## tetragonal AgAu2(0 0 1) surface (space group I4/mmm), 18.4 Å slab
HSE06 results
remark: doubtful: it includes the strain energy of another functional's geometry
surface energy σ: 0.88 J/m2

## KZrSe2F (space group P21/m), (010) surface, 7.7 Å film
SevenNet-l3i5+D3(BJ) (machine-learned potential) results
surface energy σ: 0.57 J/m2

## tetragonal SbScSe(1 1 0) surface (space group P4/nmm), 5.4 Å slab
PBEsol results
surface energy σ: 0.53 J/m2

## orthorhombic Ag3PTe4(1 0 0) surface (space group Pmn2_1), 8.7 Å slab
PBEsol results
surface energy σ: 0.22 J/m2

## tetragonal Cu3PdPt2(1 1 0) surface (space group P4/mmm), 3.9 Å slab
EAM (force field) results
surface energy σ: 2.24 J/m2

## TlMnSbI6 (space group P312), (11-20) surface, 15.0 Å film
r2SCAN+rVV10 results
remark: doubtful: it includes the strain energy of another functional's geometry
surface energy σ: 0.21 J/m2

## hexagonal AlTe2Y6(10-10) surface (space group P-62m), 7.1 Å slab
HISS results
remark: doubtful: it includes the strain energy of another functional's geometry
surface energy σ: 0.67 J/m2

## orthorhombic SSe2Y2(0 1 0) surface (space group Immm), 8.4 Å slab
r2SCAN results
surface energy σ: 0.49 J/m2